Simulation summary

Crystal & Symmetry & Case & Functional & Remark & Result \\
\hline
vacant O site in amorphous In–Ga–Zn oxide (In:Ga:Zn = 2:1:2) & - & simulation cell of 161 atoms, sample ID 1 & HSE06 (relaxed in HSE06) + transition-state theory with r2SCAN prefactors & a learned potential made the glass; not checked against measurements; corrected for the glass's own relaxation & lg(D / cm² s⁻¹) at 100 °C for q = +2 -18.5; lg(D / cm² s⁻¹) at 200 °C for q = +2 -15.1; lg(D / cm² s⁻¹) at 300 °C for q = +2 -12.9; lg(D / cm² s⁻¹) at 400 °C for q = +2 -11.3 \\
gaseous P(NMe2)3 & - & - & PBE0-D3(BJ) & - & shortest P-N distance, centre to ligand 1.694 Å; longest P–N distance from central atom to ligand 1.734 Å; IAO net atomic charge on the central phosphorus atom 0.92 e; QTAIM charge on the central P 2.10 e \\
F atom loss from gaseous NbF$_5$(C$_2$H$_4$) to form NbF$_4$(C$_2$H$_4$) & - & - & PBE0-D3(BJ)//ωB97X-D3(BJ) & not checked against measurements & bond strength (BDE, 0 K) 4.94 eV \\
the reaction Ru(CH2CHCHCH2)* → Ru(CH2CHCHCH)* + H* on Ru(0001) precovered with 11.8 O per nm² & - & 1.02 nm² cell & RPBE//rev-vdW-DF2 & this method puts whole depositions too far uphill & reaction energy at infinite separation of the adsorbed species 0.84 eV \\
GaN(0001) with 0.75 ML NH$_2$ and 0.25 ML NH$_3$ on the top-layer Ga atoms & - & band of the wag of NH2 bonded to Ga (mixed with the rock of NH2 bonded to Ga; the highest in wavenumber of 3 such; 6 modes per cell), in-plane cell area of 1.0 nm² & r2SCAN+rVV10 & the slab has an unscreened polarization field & ν̃_harm of the band's lowest-wavenumber component 759 cm^-1; harmonic frequency ω of the band's highest-frequency mode 821 cm^-1; harmonic vibrational frequency for an electric field normal to the surface 817 cm^-1; infrared absorption wavenumber (harmonic approx., in-plane field) 763 cm^-1 \\
gaseous TaF5(AsH3)⁻ & - & doublet, anion of: (arsine)pentafluorotantalum & ωB97X-D3(BJ) & - & distance from the Ta centre to the nearest ligand F atom 1.930 Å; longest Ta(center)–F(ligand) distance 1.992 Å; Ta–As distance 2.687 Å; minimum As-Ta-F angle 79 °; ∠(As–Ta–F)_max 180 °; smallest angle between two Ta–F bonds at the same Ta atom 87 ° \\
amorphous SiO2 with 4.1 OH per nm² & - & O atom (in a molecule with no bond to the surface; bonded to C; accepting 2 H bonds from O) of intact adsorbed acetone, coverage 0.69 per nm² & r2SCAN+rVV10 & one small patch, and a learned potential made the glass; the surface is metastable, as it has a lower form; at best metastable, as a reacted form is lower & bond distance R(O–C) 1.23 Å; minimum H-to-acceptor distance in H-bonds accepted from oxygen donors 1.71 Å; perpendicular height above the outermost heavy atom of the adsorbate-free substrate -0.4 Å \\
Pt(111), with a quarter layer of O in fcc hollows (2×2) & - & band of the antisymmetric Pt-O stretch of O bonded to three Pt (8 modes per cell), in-plane cell area of 1.1 nm² & r2SCAN+rVV10 & such values missed their lab check in r2SCAN+rVV10 & ν̃_harm of the band's lowest-wavenumber component 427 cm^-1; harmonic frequency ω of the band's highest-frequency mode 436 cm^-1 \\
one Mo interstitial in carbon-doped oxide (SiCOH) with one in four bridges being CH$_2$ & - & charge +2, Fermi level at the gap centre, ⟨lowest-energy site⟩ averaged over the simulation cells & DD-PBE0 on r2SCAN geometries & not checked against measurements; the glass is a bond-switching model & solution energy relative to an isolated Mo atom -0.02 eV \\
IGZO (ZnInGaO$_4$) & R3m & Al on the In site, ordered model, charge q = 0, n$_{def}$ = 1×10²⁰ cm⁻³ & HSE06 (partly with r2SCAN force constants) + T-matrix and Boltzmann transport & the same calculation in r2SCAN missed its lab check; the real, disordered material conducts heat much less well & mean rate of pure mass-difference scattering of phonons by defects at 0.5 THz 0.0082 ns⁻¹; mean rate of pure mass-difference scattering of phonons by defects at 1 THz 0.12 ns⁻¹; mean rate of pure mass-difference scattering of phonons by defects at 1.5 THz 0.61 ns⁻¹; mean rate of pure mass-difference scattering of phonons by defects at 2 THz 1.5 ns⁻¹; mean rate of pure mass-difference scattering of phonons by defects at 3 THz 11 ns⁻¹; mean rate of pure mass-difference scattering of phonons by defects at 4 THz 26 ns⁻¹ \\
transition state of the gas-phase protolysis Mo(CH2CHCH2)Cp(CO)2 + N2H4 → Mo(CH2CHCH2)(NH2NH)(CO)2 + CpH & - & via the spin-singlet route & ωB97X-D3(BJ) & - & length of the Mo-C bond being cleaved 2.77 Å; Mo-C Mayer bond order (breaking bond) 0.53; length of the H-N bond being cleaved 1.37 Å; H-N Mayer bond order (breaking bond) 0.30; length of the developing molybdenum–nitrogen bond 2.12 Å; BO_Mayer(Mo–N) of the forming bond 1.09 \\
c-indium sesquioxide & - & As on the In site, charge-state-specific ground-state geometry & DFT-HSE06 & not checked against measurements & charge-state +2 relaxation volume, Fermi level pinned to the valence band edge -8.9 Å^3; relaxation volume (charge state +2, electron reservoir at the CBM) 3.0 Å^3; rate of change of the formation energy with equibiaxial tensile strain in (001), charge +2, Fermi level at the top of the valence band 97 meV/%; lowest slope of formation energy vs. tensile strain among defect orientations, uniaxial stress along [110], charge +2, Fermi level at the valence band maximum 0 meV/%; upper limit over orientations of the formation energy vs. tensile strain slope, uniaxial stress along [110], charge +2, Fermi energy at the valence band edge 65 meV/% \\
metallic rhodium (Rh) & Fm-3m & (111) surface, reconstruction not included & DFT-PBEsol & not checked against measurements & surface formation energy 2.44 J/m^2 \\
isolated Cu atom dissolved interstitially in a-C:H (H atomic fraction 36%) & - & net charge 0, mean of per-cell minimum-energy sites & DFT-r2SCAN & this method missed its lab check; the glass is a bond-switching model & shortest Cu–X distance (X = any atom) 2.00 Å \\
loss of F⁺ from gas-phase BF$_2$(NH$_2$)⁺ leaving neutral BF(NH$_2$) & - & - & ωB97M-V//ωB97X-D3(BJ) & not checked against measurements & ΔE of dissociation at 0 K 13.84 eV \\
indium monophosphide (InP) & F-43m & [221] tensile deformation with full transverse and shear relaxation & DFT-PBEsol & not checked against measurements & ε$_{eng}$ at peak tensile stress 20 % \\